Computed values

PET-OMAD-S+D3(BJ) (machine-learned potential) gives the neutral point defect v_Mo (site 4 of 4) in ordered MoS0.25Se1.5Te0.25 [Pm] (24-atom host supercell, chemical potentials taken from the elemental phases) (remark: doubtful: the cell, or its vacuum, may be too small for this result) a formation energy of 4.89 eV.
hybrid DFT (HSE06) predicts that the neutral point defect v_Mg (next to 1 Bi, 10 Mg and 1 Nb) in Mg14NbBi [P-6m2] (48-atom host supercell, chemical potentials taken from the elemental phases) (remark: doubtful: it includes the strain energy of another functional's geometry) has a formation energy of 0.88 eV.
MACE-MPA-0 (machine-learned potential) predicts that the neutral point defect v_W (next to 3 C and 3 N) in TiWCN [P3] (36-atom host supercell, chemical potentials taken from the elemental phases) has a formation energy of 3.44 eV.
DFT (LDA) predicts that the neutral point defect Al_i in Mg9In2Al [P4/mmm] (48-atom host supercell, chemical potentials taken from the elemental phases) (remark: doubtful: it includes the strain energy of another functional's geometry) has a formation energy of 1.32 eV.
hybrid DFT (HSE06) gives the neutral point defect v_S (site 1 of 2) in AgAuS2 [P21/c] (32-atom host supercell, chemical potentials taken from the elemental phases) (remark: doubtful: it includes the strain energy of another functional's geometry) a formation energy of 1.79 eV.
DFT-PBEsol predicts that the neutral point defect Li_i in YSc5InN7 [Cm] (28-atom host supercell, chemical potentials taken from the elemental phases) has a formation energy of 2.18 eV.
hybrid DFT (HSE06) predicts that the neutral point defect Ni_S (next to 1 Co, 1 Cu and 2 Ni) in CuCoNiS4 [Imma] (28-atom host supercell, chemical potentials taken from the elemental phases) (remark: doubtful: it includes the strain energy of another functional's geometry) has a formation energy of 2.02 eV.
MEAM (force field) gives a neutral Rh interstitial in hcp Rh [P63/mmc] (36-atom cell, from the pure elements) a formation energy of 11.70 eV.
DFT-PBEsol gives the neutral point defect O_i in Ir7Pt [Fm-3m] (Pt-rich limit, 32-atom supercell) a formation energy of 2.77 eV.
hybrid DFT (HSE06) gives the neutral point defect v_Y (next to 7 Au, 1 Sn and 6 Y) in Y6Au5Sn [Cmmm] (36-atom host supercell, chemical potentials taken from the elemental phases) (remark: doubtful: it includes the strain energy of another functional's geometry) a formation energy of 1.77 eV.
hybrid DFT (HSE06) predicts that the neutral point defect v_Hf in ordered Hf0.5Zr0.5Sb0.5As0.5 [P-6m2] (32-atom host supercell, chemical potentials taken from the elemental phases) (remark: doubtful: it includes the strain energy of another functional's geometry) has a formation energy of 2.46 eV.
MACE-MPA-0 (machine-learned potential) gives the neutral point defect Al_In (site 3 of 3) in ordered In0.375Ga0.5Al0.125As [Amm2] (32-atom host supercell, chemical potentials taken from the elemental phases) a formation energy of -0.40 eV.
hybrid DFT (HSE06) gives a neutral Pt vacancy (site 2 of 4) in Ti2Pt9Zn [P4/mmm] (24-atom cell, from the pure elements) (remark: doubtful: it includes the strain energy of another functional's geometry) a formation energy of 2.25 eV.
hybrid DFT (HSE06) gives a neutral N vacancy (site 1 of 3) in Zr4VC2N3 [Imm2] (30-atom cell, from the pure elements) (remark: doubtful: it includes the strain energy of another functional's geometry) a formation energy of 2.30 eV.
DFT (r2SCAN) predicts that the neutral point defect v_In in a sheet of InGeS3 (30-atom host supercell, chemical potentials taken from the elemental phases) has a formation energy of 1.91 eV.
DFT (r2SCAN) predicts that the neutral point defect v_Nb (site 2 of 5) in TiNb14Al [P4/mmm] (32-atom host supercell, chemical potentials taken from the elemental phases) has a formation energy of 1.99 eV.
SCAN+rVV10 predicts that the neutral point defect v_Sc (next to 2 Pt) in Sc2IrPtIn4 [Amm2] (24-atom host supercell, chemical potentials taken from the elemental phases) (remark: doubtful: it includes the strain energy of another functional's geometry) has a formation energy of 2.81 eV.
DFT (r2SCAN) gives the neutral point defect Va_V in V2W [Fd-3m] (W-rich limit, 24-atom supercell) a formation energy of 2.81 eV.
OFR2 predicts that the neutral point defect Ge_V in half-Heusler VCoGe (24-atom host supercell, chemical potentials taken from the elemental phases) (remark: doubtful: it includes the strain energy of another functional's geometry) has a formation energy of 1.66 eV.
DFT-PBEsol predicts that a neutral N interstitial in Zr8N7 [C2/m] (30-atom cell, Zr-rich) has a formation energy of 0.75 eV.
MACE-MPA-0 (machine-learned potential) predicts that the neutral point defect Sb_Zn in Ca3Au2Zn2Sb4 [P-3m1] (44-atom host supercell, chemical potentials taken from the elemental phases) has a formation energy of 1.19 eV.
DFT (r2SCAN) predicts that a neutral S interstitial in TiSn3S6Se2 [P-3m1] (36-atom cell, from the pure elements) (remark: doubtful: it includes the strain energy of another functional's geometry) has a formation energy of 1.78 eV.
PET-MAD-S 1.6 (machine-learned potential) gives the neutral point defect v_Si (next to 2 Hf, 2 Si and 5 Ti) in ordered Hf0.25Ti0.75Si [Pmc21] (32-atom host supercell, chemical potentials taken from the elemental phases) a formation energy of 2.28 eV.
MS-B86bl predicts that a neutral Ti vacancy (site 1 of 2) in Ti2AlN [R3m] (28-atom cell, from the pure elements) (remark: doubtful: it includes the strain energy of another functional's geometry) has a formation energy of 3.64 eV.